First-principles data

compound; system; functional; remark; ¹⁷O quadrupolar coupling constant C_Q [MHz]
a-InGaZnO4 (cooling rate 3 K/ps); "O atom (bonded to 2 In and 1 Ga; to 2 In, 1 Ga and 1 Zn without the defect; 3.36 Å from the defect) at an O vacancy (charge 0; the missing O was bonded to 1 In, 1 Ga and 1 Zn; nearest metals In at 1.7 Å, Zn at 2.0 Å, Ga at 2.1 Å, Zn at 2.8 Å and Ga at 3.1 Å)"; HSE06 on r2SCAN geometries; "such values missed their lab check; a learned potential made the glass; it may ionize in a larger cell"; 4.45